Computed values

N12-SX gives Mg2CdCl6 in C2/m a calculated band gap of 5.62 eV.
r²SCAN predicts that Al3 Ta2 in Cmcm (under an applied pressure of 15 GPa) has a volume per atom of 15.0 Å^3/atom.
mBJ gives Ba2Y2Ge2O in I4/mmm a calculated band gap of 0.00 eV.
r²SCAN predicts that NaTbO2 in C2/m (P2/m order with 50% unlike pairs) has a maximum spin magnetic moment on a single atom of 5.810 μ_B.
MACE-MPA-0 (machine-learned potential) predicts that LuNiSi in I41md (remark: without LO-TO splitting) has a highest optical phonon frequency at Γ of 356 1/cm.
HSE gives K3Li2Nb5O15 in P4/mbm (-1.5% biaxial strain in the (110) plane) a calculated minimum vertical band gap of 3.612 eV, a hole effective mass (harmonic mean over directions) of 1.904 m_e, a strain energy of 7.341 meV atom⁻¹ and an average in-plane stress (tensile positive) of -6.356 GPa. Measurements on unstrained K3Li2Nb5O15 (P4bm) find a band gap of 3.2 eV (298 K).
rigid-ion Morse (force field) gives Ba1 O2 Sr1 in P4/mmm a shear modulus (VRH average) of 33.67 GPa, a polycrystalline Young's modulus (Hill) of 85.86 GPa, a C11 of 106.1 GPa, a C12 of 63.16 GPa, a C13 of 21.49 GPa and a C33 of 147.9 GPa.
r²SCAN predicts that TiVIr6 in P-6m2 (at 20 GPa) has a volume per atom of 13.3 Å^3/atom.